First-principles data

With PET-MAD-S 1.6 (machine-learned potential), we obtain for IrRhIn2 [Fm-3m, cubic] a lowest optical phonon frequency at Γ (imaginary shown as negative) of 120.4 1/cm.
With DFT-HSE06, we obtain for In substituting for Zn (site 3 of 3) in Ba4PdZn3 [Pmm2] (1 in 12) a near-Fermi-level density of states (DOS, window half-width ≈ 0.4 eV) of 0.712 states/eV per atom.
Calculations on the (100) surface of LaScRhSi2 [I-4m2, tetragonal] (4.2 Å film) with vdW-DF yield an electron work function of 2.10 eV.
Calculations on ScTa3Nb5 [Imm2] with DFT-r2SCAN yield an average distance between Ta and its 8 nearest neighbours of 2.882 angstrom.
With DFT-PBEsol, we obtain for the (010) surface of MgSnO2 [Ama2, orthorhombic] (9.3 Å film) a surface energy σ of 0.86 J/m2.
With DFT-HSE06, we obtain for CaYPTe [R3m] an incompressibility of 59 GPa.
Calculations on a neutral Co-on-Li antisite in LiCo2O4 [Fd-3m] (28-atom cell) with DFT-r2SCAN yield an average outward displacement of the defect's nearest neighbors of -0.017 angstrom and a greatest distance moved by any host atom of 0.027 angstrom.
Calculations on a substitutional lead impurity at the tin site (4-fold site) in La2Rh4GaSn3 [C222, orthorhombic] (1 in 9) with DFT-HSE06 yield a near-Fermi-level density of states (DOS, window half-width ≈ 0.4 eV) of 0.534 states/eV per atom.